| Compound | Symmetry | Theory | Total magnetic moment per atom [μ_B/atom] |
|---|---|---|---|
| Li4Sr4Sb3As | No. 6 | r²SCAN+rVV10 | 0.00 |